Simulation summary

| Formula | System | Functional | Remark | Result | experiment |
|---|---|---|---|---|---|
| cubic antiperovskite Na3OI | -1.2% (001) biaxial strain | SevenNet-0 (machine-learned potential) | - | atomic volume 20.8 A^3/atom | - |
| tetragonal HfO2 | pressure: 10 GPa | GGA-PBE | without LO-TO splitting | ω_max(Γ) 686 cm⁻¹ | HfO2 (monoclinic, P21/c) at ambient pressure: highest zone-centre phonon 774 cm⁻¹ (highest Raman-active mode, Raman spectroscopy) |